At the PBEsol level, CaLa2Se3 [P-3m1] (same cell size and shape as BaLa2Se3) shows a phonon-limited basal-plane resistivity at 300 K of 39.03 uOhm cm, a phonon resistivity ρ_ph parallel to c at T = 300 K of 198.6 uOhm cm, an electron-phonon interaction constant lambda of 0.327 and an electron mean free path λ (300 K) of 5.630 nm. At the PBEsol level, Co2AgAl2 [Cm] shows an a-axis lattice constant of 4.711 Å, a unit-cell parameter b of 2.724 Å, a unit-cell edge length c of 10.32 Å, a mass density of 7.096 g/cm3, an average nearest-neighbor distance of 2.500 Å and an average distance from Ag to its 12 nearest neighbors of 2.743 Å.